- TbSe2 [#129]: r²SCAN shear modulus 40 GPa, Young's modulus 103 GPa
- Ca2Pd3Au4(111) slab [#69]: r²SCAN surface energy 1.12 J/m2
- Rb3(SeH)Se(130) slab [#14]: r2SCAN+rVV10 surface energy 0.25 J/m2
- ThCr2Si2-type LaCo2Si2 [I4/mmm], (001) surface: r²SCAN work function 1.76 eV
- Ca2Pt7ZnP3(001) slab [#119]: r²SCAN surface energy 1.41 J/m2
- CrOs3 [#194]: r²SCAN density 19.11 g/cm³, energy above competing phases 60 meV/atom, cohesive energy 6.90 eV/atom, states at Fermi level 0.83 per eV per atom
- AlVMoO7 [Pnma]: r²SCAN electronic permittivity 3.42, lowest optical vibration at Γ 42 cm⁻¹, highest vibration at Γ, with the longitudinal shift 1093 cm⁻¹
- MgSnAsP [I212121], interstitial Ne: the study of a defect (r2SCAN+rVV10, against HSE06's band edges) defect's formation energy in mid-gap, under the growth that favours it 1.05 eV, interstitial's formation energy in mid-gap, from its element 1.05 eV
- CeGeO4 [I41/amd]: HSE06 net moment 0.00 μB/atom
- rhombohedral perovskite BiAlO3, Ag_i: r2SCAN, against HSE06's band edges defect's donor level, below the conduction-band bottom 0.54 eV, defect's acceptor level, above the valence-band top 3.60 eV, defect's deepest level, from the nearer band edge 1.75 eV
- FeSiB [#12]: r²SCAN elongation of the equilibrium shape 1.39, flatness of the equilibrium shape 1.07, share of the equilibrium shape on its main form of face 36 %, mean surface energy of the equilibrium shape 2.102 J/m², formation energy of a 5 nm particle 0.000 eV per atom, sphericity of the equilibrium shape 0.91
- Ba2CoMoO6(111) slab [#225]: r²SCAN surface energy 0.95 J/m2
- chalcopyrite AgGaSe2 [#122]: an optimally tuned hybrid (PBE-based, with a spin-orbit correction) computed excess of the least direct gap over the band gap, by the optimally tuned hybrid 0.00 eV
- IrZnIn(210) slab [#62]: r²SCAN surface energy 1.19 J/m2
- Zr3GaO [#63]: LDA volume 16.1 Å³/atom
- SrPd2Pt3 [P6/mmm], (21-30) surface: PBEsol surface energy 1.71 J/m2
- ZnHf4N3 [#194]: r2SCANh volume 13.5 Å³/atom
- MoMn2P12 [#15]: DD-r2SCANH with spin-orbit coupling excess of the least direct gap over the band gap by DD-r2SCANH 0.29 eV
- CrW12Mo11O48 [#65]: r2SCAN+U largest atomic moment 2.52 μB, magnetisation 0.66 T, lead of parallel spins over the best other order 2 meV per magnetic atom
- Cr2Ga [#139]: r²SCAN net moment 0.00 μB/atom
- MoZn16Sn15Sb16As16 [#1]: r2SCAN+rVV10 energy of formation -0.12 eV/atom
- Sr4PdCu3 [Pmm2]: r²SCAN density 4.79 g/cm³, energy above competing phases 26 meV/atom, cohesive energy 3.06 eV/atom, states at Fermi level 0.45 per eV per atom
- In2SnTe [#122]: HSE06 energy of formation -0.21 eV/atom
- Gd2Ru2In [Immm]: r²SCAN volume 21.7 Å³/atom
- MnFe3Al4 [#123]: r²SCAN spin polarisation of the current, negative for the minority spin -7 %, lowest plasma frequency of any direction 2.73 eV, highest plasma frequency of any direction 3.08 eV, resistivity times mean free path 19.7 10⁻¹⁶ Ω m², resistivity times mean free path, along the best axis 17.7 10⁻¹⁶ Ω m², resistivity times mean free path, along the worst axis 25.5 10⁻¹⁶ Ω m²
- DyNi4P3(102) slab [#123]: PET-MAD adsorption energy of whole CH4 by a learned potential, which relaxed the structures -0.30 eV
- Mg16B144AsN15 [R3m], no spin: r²SCAN volume 8.0 Å³/atom
- Zn(N3)2(010) slab [#14]: r2SCAN+rVV10 ionization energy 7.33 eV
- CrO(PO4) [#85]: r2SCAN+rVV10 bulk modulus 55 GPa
- Mn7GaN2 [#123]: r²SCAN volume 12.5 Å³/atom
- MnPdF6 [#148]: HSE06 computed least direct gap 3.53 eV
- Hf32BC16N15 [#166], no spin: r²SCAN computed band gap 0.00 eV